{"compound": "BaSrRhO4", "space_group": "I4mm", "method": "r2SCAN meta-GGA", "site-projected magnetic moment of Rh [μ_B]": 0.56}
{"compound": "Sc3ZrSn2", "space_group": "Cmmm, orthorhombic", "method": "r2SCAN meta-GGA", "site-projected magnetic moment of Zr [μ_B]": 0.70, "site-projected magnetic moment of Sn [μ_B]": -0.06}
{"compound": "Ni2MnGa", "space_group": "I4/mmm", "method": "r2SCAN meta-GGA", "site-projected magnetic moment of Ni [μ_B]": 0.59, "site-projected magnetic moment of Mn [μ_B]": 3.62, "site-projected magnetic moment of Ga [μ_B]": -0.04, "lab value": "Ni2MnGa (L2_1, Fm-3m): ordered moment = 2.74 μB (for Mn, extrapolated to 0 K by fit, polarised neutron scattering); Ni2MnGa (phase not stated): ordered moment = 0.36 μB (for Ni, 100 K, polarised neutron diffraction)"}
{"compound": "Nb2FePd", "space_group": "P4/mmm, tetragonal", "method": "r2SCAN meta-GGA", "site-projected magnetic moment of Nb [μ_B]": -0.11, "site-projected magnetic moment of Fe [μ_B]": 1.88, "site-projected magnetic moment of Pd [μ_B]": -0.03}
{"compound": "Tl4CeY3S8", "space_group": "R-3m", "method": "r²SCAN+rVV10", "site-projected magnetic moment of Ce [μ_B]": 0.99}
{"compound": "Y12Ni6Pd", "space_group": "Im-3, cubic", "method": "r2SCAN meta-GGA", "site-projected magnetic moment of Y [μ_B]": 0.07, "site-projected magnetic moment of Ni [μ_B]": 0.08, "site-projected magnetic moment of Pd [μ_B]": 0.05}
{"compound": "Cs4(O2)6Cl", "space_group": "Im-3, cubic", "method": "r2SCAN meta-GGA", "site-projected magnetic moment of O [μ_B]": 0.16}
{"compound": "Ni2Ir", "space_group": "Pnma, orthorhombic", "method": "r2SCAN meta-GGA", "site-projected magnetic moment of Ir [μ_B]": 0.74}
{"compound": "Hf2Co3Ru", "space_group": "R-3m, rhombohedral", "method": "r2SCAN meta-GGA", "site-projected magnetic moment of Hf [μ_B]": -0.23, "site-projected magnetic moment of Ru [μ_B]": 0.55, "site-projected magnetic moment of Co [μ_B]": 1.56}
{"compound": "V12CrGa3", "space_group": "Pmmm, orthorhombic", "method": "r2SCAN meta-GGA", "site-projected magnetic moment of Cr [μ_B]": -1.74}
{"compound": "Nb6VAl", "space_group": "Cmmm, orthorhombic", "method": "r2SCAN meta-GGA", "site-projected magnetic moment of V [μ_B]": 1.07}
{"compound": "Na2Hg(HF2)F4", "space_group": "Pnnm, orthorhombic", "method": "r2SCAN meta-GGA", "site-projected magnetic moment of Hg [μ_B]": 0.34}